RPBE//rev-vdW-DF2 predicts that dissociation of adsorbed cyclo[CCCHCHCHCH] into cyclo[CCCCHCHCH]* and H* on Rh(100) has a transition-state energy relative to the adsorbed reactant of 1.67 eV.
optB88-vdW//rev-vdW-DF2 gives CH3OH* → CH2OH* + H* on Mo(321) already carrying 3.6 × 10¹⁴ N(CH3)2/cm² (1.11 nm² cell) (remark: the same calculation in rev-vdW-DF2 missed its lab check on clean surfaces' barriers) a transition-state energy relative to the adsorbed reactant of 0.91 eV, an E_a of the reverse step, with the products adsorbed apart as the reference of 1.02 eV, an apparent activation barrier, referenced to the gas-phase reactant of 0.49 eV and a difference in gas-referenced transition-state energy between the covered and clean surfaces (covered − clean) of 0.79 eV.
optB88-vdW//rev-vdW-DF2 predicts that O2_ads → 2 O_ads on Ir(211) (preadsorbed Cp, 1.6 nm⁻²) (1.82 nm² cell) (remark: the same calculation in rev-vdW-DF2 missed its lab check on clean surfaces' barriers) has a transition-state energy relative to the adsorbed reactant of 0.00 eV and an E_a of the reverse step, with the products adsorbed apart as the reference of 2.63 eV.
optB88-vdW//rev-vdW-DF2 gives the reaction Ru(C2H5)Cp(CO)2* → Ru(C2H5)(CO)2* + (Cp)* on Ru(10-15) precovered with 1.8 (Cp) per nm² (1.69 nm² cell) (remark: the same calculation in rev-vdW-DF2 missed its lab check on clean surfaces' barriers; the barrier may be far too high, as the path may not begin at the reactant's lowest pose; DFT didn't follow the whole path) a transition-state energy relative to the adsorbed reactant of 1.45 eV and an apparent activation barrier, referenced to the gas-phase reactant of -1.75 eV.